First-principles data

formula, symmetry, case, experiment, theory, remark, result
La2Ir4CuGa3, P-4m2, "neutral Ga-on-Ir antisite (site 1 of 3), 30-atom cell", -, r2SCAN, -, mean radial shift ⟨Δr⟩ of the defect's first neighbours (negative if inward) 0.066 Å; largest host-atom relaxation distance 0.105 Å
D03 Fe3Ga, -, "As-on-Fe substitution (next to 4 Fe and 4 Ga), 1 out of 24", -, PBEsol+DMFT, -, largest long-lived d-shell local moment in the paramagnetic state 2.352 Bohr magnetons; largest instantaneous d-shell moment m_inst 2.627 Bohr magnetons
MgSc3O, "Pm-3m, No. 221", "neutral Sc vacancy, 40-atom supercell, elemental reference states", -, HSE06, doubtful: it includes the strain energy of another functional's geometry, defect formation enthalpy ΔHf 1.26 eV
RuCoAg2, "P-3m1, No. 164", "Mg-on-Ag substitution (next to 9 Ag and 3 Ru), 6.25% Mg substitution", -, r2SCAN, -, density of states within about 0.4 eV of the Fermi energy 0.672 states/eV per atom; spin polarization near the Fermi level -36.66 %; total spin moment per cell 25.79 Bohr magnetons; largest local magnetic moment (spin contribution) 2.032 Bohr magnetons
YInSe3 (100) surface, "P2_1/m, No. 11", d_slab = 13.9 Å, -, HLE16, -, E_vac − E_CBM 4.94 eV
CdS, R3m, "neutral S vacancy (site 5 of 5), 40-atom cell", undoped CdS (phase not stated): band gap = 2.4 eV (bulk crystal), DD-r2SCANH, -, calculated widest band gap in the vicinity of the Fermi level 2.286 eV; calculated E_LUMO − E_HOMO 2.286 eV
Ag2Cu3Al2, "C2/m, No. 12", -, -, r2SCAN, -, density of states within about 0.2 eV of the Fermi energy 0.255 states/eV per atom
HfS2Br2, -, "Te-on-S substitution (site 2 of 2) in a sheet, 1 out of 12", -, PBEsol, -, E_vac − E_CBM 4.30 eV
MgScZr, "P4/nmm, No. 129", "neutral O interstitial, 24-atom supercell, elemental reference states", -, OFR2, doubtful: it includes the strain energy of another functional's geometry, defect formation enthalpy ΔHf -5.69 eV
NiCu3Al, Cm, -, -, r2SCAN, -, lattice parameter a 4.486 Å; b lattice parameter 2.605 Å; c-axis lattice parameter 10.31 Å; crystallographic density Dx 7.697 g cm⁻³; mean NN distance 2.514 Å; average distance between Cu and its 12 nearest neighbours 2.565 Å
Pb2FeBiO6 (010) surface, "C2/m, No. 12", d_slab = 5.7 Å, -, r2SCAN, not the ground state, specific surface energy 0.41 J m-2
Pt2Al, "Pnma, No. 62", "Sn-on-Al substitution, 1 out of 8", -, HSE06, -, substitution energy 1.70 eV